First-principles data

SiCO glass without hydrogen (carbon content 9 at.%, represented by Si42C10O64), reaction Si-O + HBr → Si-Br + H-O of one molecule with one Si-O bond, unreacted molecule next to one representative bond, d(Si–O) = 1.66 Å, ∠Si–O–Si = 129°, attacked Si bound to 3 O + 1 C, leaving O to 2 Si
functional: r2SCAN+rVV10
remark: the glass is a bond-switching model
Bader charge on the attacked Si atom: 3.14 e
net atomic charge of the leaving O from Bader analysis: -1.64 e
AIM charge on the bromine atom from the reactant molecule: -0.16 e
QTAIM charge of the transferred H atom: 0.19 e

BPSG (Si28B6P4O75 model, Si:B:P = 14:3:2), reaction Si-O + HBr → Si-Br + H-O of one molecule with one Si-O bond, at one 1.6 Å bond picked for a low product, with the attacked Si bonded to 4 O, and the leaving O to 1 B and 1 Si at an angle of 140° to the bond, with the molecule beside it, before it reacts
functional: r2SCAN+rVV10
remark: the glass is a bond-switching model
Bader charge on the attacked Si atom: 3.28 e
net atomic charge of the leaving O from Bader analysis: -1.63 e
AIM charge on the bromine atom from the reactant molecule: -0.11 e
QTAIM charge of the transferred H atom: 0.14 e

amorphous Zn2SiO4, reaction Si-O + NH3 → Si-NH2 + H-O of one molecule with one Si-O bond, at one 1.63 Å bond picked for a low transition state, with the attacked Si bonded to 4 O, and the leaving O to 1 Si and 2 Zn at angles of 112° and 141° to the bond, with the molecule beside it, before it reacts
functional: r2SCAN+rVV10
remark: a learned potential made the glass; other bonds change too
Bader charge on the attacked Si atom: 3.22 e
net atomic charge of the leaving O from Bader analysis: -1.49 e
AIM charge on the nitrogen atom from the reactant molecule: -1.28 e
QTAIM charge of the transferred H atom: 0.48 e

organosilicate glass (SiCOH) with one methyl group to three Si (modelled as Si30C10O55H30), reaction Si-O + H2S → Si-SH + H-O of one molecule with one Si-O bond, at one 1.63 Å bond picked for a low transition state, with the attacked Si bonded to 4 O, and the leaving O to 2 Si at an angle of 126° to the bond, in the product
functional: r2SCAN+rVV10
remark: the glass is a bond-switching model
Bader charge on the attacked Si atom: 3.13 e
net atomic charge of the leaving O from Bader analysis: -1.47 e
AIM charge on the sulfur atom from the reactant molecule: -0.64 e
QTAIM charge of the transferred H atom: 0.65 e

porous organosilicate glass (SiCOH) with two methyl groups to three Si (modelled as Si27C18O45H54), reaction Si-CH3 + HBr → Si-Br + CH4 of one molecule with one Si-CH3 bond, at one 1.84 Å bond picked for a low transition state, with the attacked Si bonded to 3 O and 1 C, and the leaving C to 3 H and 1 Si at angles of 111°, 111° and 112° to the bond, before the molecule comes
functional: r2SCAN+rVV10
remark: the glass is a bond-switching model
Bader charge on the attacked Si atom: 3.16 e
net atomic charge of the leaving C from Bader analysis: -0.78 e

Hf2Si2O5N2 (amorphous), reaction Si-N + H2 → Si-H + H-N of one molecule with one Si-N bond, at one 1.68 Å bond picked as typical, with the attacked Si bonded to 2 O and 2 N, and the leaving N to 2 Si and 1 Hf at angles of 126° and 134° to the bond, in the product
functional: r2SCAN+rVV10
remark: a learned potential made the glass; the attacked bond doesn't fully break
Bader charge on the attacked Si atom: 3.08 e
net atomic charge of the leaving N from Bader analysis: -1.90 e
q_Bader(attacking H of the molecule): -0.67 e
QTAIM charge of the transferred H atom: 0.42 e